Crystal & Symmetry & Case & Theory & Remark & Result \\
\hline
Ga4N3P & R3m & at 8 GPa & SCAN & - & density of states within about 0.2 eV of the Fermi level 0.048 states/eV per atom \\
V$_{2}$NbGa$_{2}$ & #127 & ε_[110] = -2.4%, uniaxial & HSE06 hybrid DFT & - & density of states within about 0.2 eV of the Fermi level 0.359 states/eV per atom; energy relative to the unstrained cell 6.824 meV/atom; uniaxial stress, positive in tension -6.246 GPa \\
Hf$_{2}$MoAs$_{6}$ & #21 & constrained to the Nb$_{2}$MoAs$_{6}$ lattice & r2SCAN meta-GGA & - & density of states within about 0.2 eV of the Fermi level 0.617 states/eV per atom \\
Pd$_{3}$Si$_{4}$ & #166 & +2.4% equibiaxial strain in (0001), other strain components zero & r2SCAN meta-GGA & - & density of states within about 0.2 eV of the Fermi level 0.321 states/eV per atom; energy relative to the unstrained cell 17.30 meV/atom; mean in-plane stress, positive in tension 6.935 GPa \\
TaW$_{2}$Al & #225 & - & DFT-LDA & - & density of states within about 0.2 eV of the Fermi level 0.928 states/eV per atom; mean Fermi velocity 4.331 10⁵ m/s \\
FeCoIn & #107 & - & HSE06 hybrid DFT & - & density of states within about 0.2 eV of the Fermi level 0.345 states/eV per atom; spin polarisation near the Fermi level -45.00 %; largest spin moment on one atom 3.150 μB \\
LaZn2GeC & Cmcm & -0.8% biaxial strain in the (001) plane & DFT-LDA & - & density of states within about 0.2 eV of the Fermi level 0.422 states/eV per atom \\
SrHg$_{5}$P$_{4}$ & #164 & - & HSE06 hybrid DFT & - & density of states within about 0.2 eV of the Fermi level 0.165 states/eV per atom \\
Sc$_{4}$IrCu$_{3}$ & #123 & - & AM05 & - & density of states within about 0.2 eV of the Fermi level 0.749 states/eV per atom \\
Mg$_{2}$ZrCrN$_{4}$ & #10 & - & r2SCAN meta-GGA & - & density of states within about 0.2 eV of the Fermi level 0.235 states/eV per atom; spin polarisation near the Fermi level 98.23 %; largest spin moment on one atom 2.439 μB \\
FeCoPI & - & sheet, +2% biaxial strain in its plane & optB88-vdW & - & density of states within about 0.2 eV of the Fermi level 0.815 states/eV per atom \\
GeSiC & #46 & under an applied pressure of 1.5 GPa & r²SCAN+D3(BJ) & - & density of states within about 0.2 eV of the Fermi level 0.356 states/eV per atom \\
rock salt mercury selenide & - & under an applied pressure of 3 GPa & DFT-LDA & - & density of states within about 0.2 eV of the Fermi level 0.520 states/eV per atom; mean Fermi velocity 7.063 10⁵ m/s \\
TiVGe2Si2 & F222 & - & r2SCAN meta-GGA & - & density of states within about 0.2 eV of the Fermi level 0.348 states/eV per atom; shear modulus (Hill average) 116.4 GPa; Young's modulus (Hill average) 276.7 GPa; Poisson's ratio (Hill average) 0.188; longitudinal speed of sound in a polycrystal 7.184 km/s; transverse speed of sound in a polycrystal 4.452 km/s \\
Sc$_{3}$RhIr$_{2}$Ge$_{3}$ & #38 & - & DFT (PBEsol) & - & density of states within about 0.2 eV of the Fermi level 0.334 states/eV per atom \\
B2 CoGa & #221 & under an applied pressure of 15 GPa & vdW-DF3-opt2 & - & density of states within about 0.2 eV of the Fermi level 0.653 states/eV per atom; mean Fermi velocity 2.765 10⁵ m/s \\
Ti$_{2}$W$_{7}$ & #164 & +3.6% uniaxial deformation along [1$\bar{1}$00], cell otherwise fixed & DFT (PBEsol) & - & density of states within about 0.2 eV of the Fermi level 0.711 states/eV per atom; energy relative to the unstrained cell 21.41 meV/atom; uniaxial stress, positive in tension 12.11 GPa \\
ZrAgGe & #129 & - & DFT-LDA & - & density of states within about 0.2 eV of the Fermi level 0.391 states/eV per atom \\
Ti$_{3}$Mo$_{5}$ & #123 & (110) in-plane biaxial strain of -1.2% & HSE06 hybrid DFT & - & density of states within about 0.2 eV of the Fermi level 0.879 states/eV per atom; energy relative to the unstrained cell 2.429 meV/atom; mean in-plane stress, positive in tension -2.682 GPa \\
CoNi & #221 & - & GW (G0W0@PBE) & - & density of states within about 0.2 eV of the Fermi level 1.923 states/eV per atom; spin polarisation near the Fermi level -81.83 % \\
IrCu3 & C2/m & +2% biaxial strain in the (001) plane & DFT-LDA & - & density of states within about 0.2 eV of the Fermi level 0.665 states/eV per atom; mean Fermi velocity 3.832 10⁵ m/s \\
LaIr$_{2}$Zn$_{2}$ & #139 & applied [100]–[001] shear of +5.4% & BLYP & - & density of states within about 0.2 eV of the Fermi level 0.432 states/eV per atom; energy relative to the unstrained cell 3.219 meV/atom; shear stress 0.952 GPa \\
Ni2AuSn4 & R-3m & at 16 GPa & r2SCAN meta-GGA & - & density of states within about 0.2 eV of the Fermi level 0.260 states/eV per atom \\
Sc$_{2}$CoPb & #123 & - & HISS & doubtful & density of states within about 0.2 eV of the Fermi level 0.448 states/eV per atom; largest spin moment on one atom 1.681 μB \\